Calculated properties

MgAl2GeN4 in I-42m by r²SCAN => elastic shear modulus 109 GPa, Young modulus 275 GPa
GeSi<sub>2</sub>O<sub>6</sub> in C2/c, monoclinic by r2SCAN+rVV10 => elastic shear modulus 28 GPa, Young modulus 65 GPa
Al<sub>9</sub>AgP<sub>4</sub>Se<sub>8</sub> in C2, monoclinic by r²SCAN => elastic shear modulus 29 GPa, Young modulus 74 GPa
potassium tungsten nitride KW<sub>4</sub>N<sub>6</sub> in Pmm2, orthorhombic by r²SCAN => elastic shear modulus 72 GPa, Young modulus 187 GPa
potassium hafnium titanium nitride K<sub>4</sub>Hf<sub>3</sub>Ti<sub>9</sub>N<sub>16</sub> in P1, triclinic by r²SCAN => elastic shear modulus 108 GPa, Young modulus 267 GPa
MnInGaS4 in P3m1 by r2SCAN+U+rVV10 => elastic shear modulus 21 GPa, Young modulus 57 GPa
scandium indium sulfide Sc<sub>2</sub>In<sub>2</sub>S in R-3m, rhombohedral by r²SCAN => elastic shear modulus 27 GPa, Young modulus 73 GPa
Ti<sub>2</sub>Au<sub>2</sub>AgLiO<sub>6</sub> in C2/m, monoclinic by r²SCAN => elastic shear modulus 44 GPa, Young modulus 117 GPa
MnSiAs2O6 in P21/c, no. 14 by r2SCAN+U => elastic shear modulus 11 GPa, Young modulus 29 GPa
lead yttrium oxide PbYO<sub>2</sub> in R-3m, rhombohedral by r²SCAN => elastic shear modulus 40 GPa, Young modulus 106 GPa
Cs5Nb14O20 in I4/mmm by GGA-PBEsol => elastic shear modulus 51 GPa, Young modulus 128 GPa
Bi2GeO5 in Cmc21 by r²SCAN => elastic shear modulus 45 GPa, Young modulus 110 GPa
NiPSe in P2<sub>1</sub>3, cubic by r²SCAN => elastic shear modulus 66 GPa, Young modulus 168 GPa
AlGaBeSbAsTe in P3m1, trigonal by r2SCAN+rVV10 => elastic shear modulus 39 GPa, Young modulus 98 GPa
Ti3Ge3Sb2As in P4/nmm by r²SCAN => elastic shear modulus 76 GPa, Young modulus 186 GPa
BiPb<sub>2</sub>KSe<sub>2</sub>S<sub>2</sub> in R-3m, rhombohedral by r2SCAN+rVV10 => elastic shear modulus 24 GPa, Young modulus 60 GPa
LiBeGa3As4 in I222 by r²SCAN => elastic shear modulus 52 GPa, Young modulus 125 GPa
mercury molybdenum telluride HgMo<sub>2</sub>Te<sub>4</sub> in P-3m1, trigonal by r2SCAN+rVV10 => elastic shear modulus 24 GPa, Young modulus 59 GPa
Ca<sub>2</sub>LaZn<sub>2</sub>Si<sub>2</sub>O<sub>12</sub>As in I4<sub>1</sub>/acd, tetragonal by r²SCAN => elastic shear modulus 62 GPa, Young modulus 162 GPa
Rb<sub>8</sub>Mo<sub>3</sub>O<sub>16</sub>As in P-1, triclinic by r2SCAN+U => elastic shear modulus 12 GPa, Young modulus 31 GPa
Pd<sub>4</sub>ThCsSi<sub>2</sub>P<sub>2</sub> in P4/mmm, tetragonal by r²SCAN => elastic shear modulus 28 GPa, Young modulus 73 GPa
intermetallic BaSrSn in Pnma, orthorhombic by GGA-PBEsol => elastic shear modulus 15 GPa, Young modulus 38 GPa
Ca<sub>3</sub>AsN in Pnma, orthorhombic by r2SCAN+rVV10 => elastic shear modulus 50 GPa, Young modulus 121 GPa
KAlC<sub>2</sub>N<sub>4</sub> in I-42d, tetragonal by r2SCAN+rVV10 => elastic shear modulus 14 GPa, Young modulus 36 GPa
cesium platinum cadmium boride CsPt<sub>4</sub>CdB<sub>2</sub> in I-42m, tetragonal by r²SCAN => elastic shear modulus 25 GPa, Young modulus 69 GPa
cobalt manganese nitride Co<sub>2</sub>MnN<sub>3</sub> in I-4m2, tetragonal by r²SCAN => elastic shear modulus 59 GPa, Young modulus 159 GPa
Ti<sub>12</sub>InMg<sub>3</sub>N<sub>12</sub>S<sub>6</sub> in P-31m, trigonal by r²SCAN => elastic shear modulus 62 GPa, Young modulus 142 GPa
Gd2O3 in Cmce by r²SCAN => elastic shear modulus 33 GPa, Young modulus 92 GPa [experimental value: Gd2O3 (monoclinic, C2/m): shear modulus = 58 GPa (polycrystal, 293 K, zero porosity, read from graph); Gd2O3 (phase not stated): Young's modulus = 124 GPa (ceramic, containing about 2% Tb, sintered at 1500 C)]
lithium strontium aluminum nitride Li<sub>4</sub>SrAl<sub>2</sub>N<sub>4</sub> in P2<sub>1</sub>/c, monoclinic by r²SCAN => elastic shear modulus 85 GPa, Young modulus 201 GPa
NbNi4IrCuTe2 in C2/m by r²SCAN => elastic shear modulus 60 GPa, Young modulus 154 GPa
intermetallic Ta<sub>7</sub>Ni<sub>18</sub>Pd<sub>3</sub> in Pmmn, orthorhombic by r²SCAN => elastic shear modulus 100 GPa, Young modulus 264 GPa
Ti<sub>3</sub>Rh<sub>2</sub>Se<sub>7</sub>S in Cm, monoclinic by r²SCAN => elastic shear modulus 38 GPa, Young modulus 94 GPa